Computed values

Calculations on Cu3(TeO3)2Br2 (space group C2/m) with r2SCAN+rVV10 yield a mean on-site interatomic force constant (IFC) for Cu of 201 N/m, a mean on-site interatomic force constant (IFC) for Te of 439 N/m, a mean on-site interatomic force constant (IFC) for Br of 47 N/m and a mean on-site interatomic force constant (IFC) for O of 240 N/m.
Calculations on orthorhombic CdP2 with r2SCAN meta-GGA yield a highest lattice vibrational frequency of 466 1/cm, a highest LO phonon frequency at Γ of 465 1/cm, an average phonon frequency ⟨ω⟩ of 234 1/cm, a first-moment Debye temperature of 450 K, a largest gap in the vibrational density of states (VDOS) of 78 1/cm and a zero-point energy (ZPE) of 43.6 meV atom⁻¹.
With r2SCAN with spin–orbit coupling, we obtain for hole transport in PbZr3O7 (lead zirconium oxide) (space group P21/m) a Seebeck coefficient S at T = 600 K and doping concentration 1e+18 cm⁻³ of 715 uV/K, a Seebeck coefficient S at T = 600 K and doping concentration 1e+19 cm⁻³ of 517 uV/K, a Seebeck coefficient S at T = 600 K and doping concentration 1e+20 cm⁻³ of 318 uV/K and a Seebeck coefficient S at T = 600 K and doping concentration 1e+21 cm⁻³ of 121 uV/K.
With r2SCAN meta-GGA, we obtain for the Y 3d core level of BaYCuSe3 (space group Cmcm) (reference: yttrium, in space group 194) an EB measured from E_VBM of 156.92 eV, a shift in binding energy of 1.12 eV, a ΔBE (initial-state contribution) of -0.08 eV and a screening contribution to ΔEB of 1.21 eV.